At the r²SCAN level, MgNi₃Sn₂ [#191] shows a permittivity at 633 nm (ε1) of -3.7 and a permittivity at 633 nm (ε2) of 13.

At the r2SCAN+rVV10 level, Sr₂GeS₄ [#62] shows a formation energy of -1.6 eV per atom.

According to HSE06, Fr₂Na₂IrO₄ [#12] has a calculated least direct gap of 2.12 eV.

At the r2SCAN+rVV10 level, Cs₃DyY₂S₆ [#12] (remark: 4f levels left out) shows a calculated band gap of 2.4 eV.

According to r2SCAN+rVV10, HgPaI₆ [#12] has a magnetisation of 0.035 T.

According to r²SCAN, PdPtAuZn [#216] has a volume of 15 Å³ per atom.

At the r²SCAN level, Ba₅Bi₃O₁₁ [#38] shows a mean Bader basin volume (Ba) of 25.6 Å³, a mean Bader basin volume (Bi) of 15.7 Å³ and a mean Bader basin volume (O) of 16.0 Å³.

At the r²SCAN level, BaSr₅Ca₆ [#71] shows a density of 2.24 g/cm³.

According to r2SCAN+U+rVV10, FeCl₂·2H₂O [#12] has a field gradient Vzz (Fe) of 15.4 ×10²¹ V/m², a field gradient's asymmetry (Fe) of 0.03, a field gradient Vzz (O) of -15.8 ×10²¹ V/m², a field gradient's asymmetry (O) of 0.58, a quadrupole coupling size (O) of 9.80 MHz and a highest NQR line (O) of 2.78 MHz.

At the r²SCAN level, Ni₂PdGa₃ [#123] shows a volume of 13 Å³ per atom.

At the r²SCAN level, MgPd₂Au [#225] shows a states at the Fermi level per eV per atom of its element (Pd 4d) of 0.12 and a states at the Fermi level per eV per atom of its element (Au 5d) of 0.063.

According to r²SCAN, Ca₂CdOsO₆ [#146] has a volume of 13 Å³ per atom.

At the r2SCAN+U level, K4FeO4 [P-1] shows a hole mass (along b) of 2.8 m_e.

At the HSE06 level, Sr2FeCrAsO3 [P4/nmm] shows a calculated least direct gap of 1.29 eV.

At the r2SCAN+U+rVV10 level, K₂VCl₄F [#123] shows an energy above hull of 0.0 meV/atom and a density of 2.41 g/cm³.

At the r²SCAN level, the 193Ir Mössbauer spectrum of Fe₄Ir₂GaSi [#115] shows an isomer shift against Ir metal (Ir) of 0.25 mm/s.